Calculated properties

## Cd2Hg2ZnTe5 (R3m), (11-20) surface, 4.6 Å film
DFT-LDA results
remark: doubtful: it includes the strain energy of another functional's geometry
γ$_{surf}$: 0.25 J m-2

## orthorhombic GaLiS$_2$ (100), 9.8 Å thick film
PET-OMat-S (machine-learned potential) results
γ$_{surf}$: 0.45 J m-2

## TlCsP$_2$S$_6$ (100) (Imm2), 7.1 Å thick film
GGA-PBE results
remark: doubtful: it includes the strain energy of another functional's geometry
γ$_{surf}$: 0.08 J m-2

## rhombohedral Al$_4$C$_3$ (11$\bar{2}$0) (R$\bar{3}$m), 8.3 Å thick film
PBE+D3(BJ) results
remark: doubtful: it includes the strain energy of another functional's geometry
γ$_{surf}$: 2.23 J m-2

## vacancy-ordered double perovskite Rb2PdCl6 (Fm-3m), (111) surface, 11.4 Å film
GGA-PBEsol results
γ$_{surf}$: 0.08 J m-2

## δ1-MoN (11$\bar{2}$0), 5.7 Å thick film
SevenNet-0 (machine-learned potential) results
γ$_{surf}$: 1.24 J m-2

## Ag (0001) (R$\bar{3}$m), 21.0 Å thick film
PET-OMAD-S (machine-learned potential) results
γ$_{surf}$: 0.97 J m-2
experimental value: Ag (Fm-3m): mean surface energy = 1.14 J/m²

## TiNi2Al3 (P-3m1), (10-10) surface, 4.8 Å film
PET-OMat-S (machine-learned potential) results
γ$_{surf}$: 1.43 J m-2

## Ge$_2$N$_2$O (010) (Cmc2$_1$), 8.7 Å thick film
PET-OMat-S (machine-learned potential) results
γ$_{surf}$: 1.47 J m-2

## NiFeYSi$_2$ (100) (I$\bar{4}$m2), 3.8 Å thick film
PET-OMat-S (machine-learned potential) results
γ$_{surf}$: 1.81 J m-2

## LiAsSe2 (C2/m), (110) surface, 16.2 Å film
DFT-LDA results
remark: doubtful: it includes the strain energy of another functional's geometry
γ$_{surf}$: 0.26 J m-2

## GaLiGe (11$\bar{2}$0) (P6$_3$mc), 4.2 Å thick film
MACE-MPA-0 (machine-learned potential) results
γ$_{surf}$: 0.62 J m-2

## argutite (GeO$_2$), (101) face, 9.7 Å thick film
GGA-PBEsol results
γ$_{surf}$: 1.63 J m-2

## SnNiAg$_2$ (100) (Pmn2$_1$), 6.8 Å thick film
SevenNet-l3i5 (machine-learned potential) results
γ$_{surf}$: 0.78 J m-2

## vacancy-ordered double perovskite WRb$_2$Cl$_6$ (111), 17.0 Å thick film
PET-OMAD-S (machine-learned potential) results
γ$_{surf}$: 0.08 J m-2

## orthorhombic WP$_2$ (010), 11.1 Å thick film
GGA-PBE results
remark: doubtful: it includes the strain energy of another functional's geometry
γ$_{surf}$: 1.42 J m-2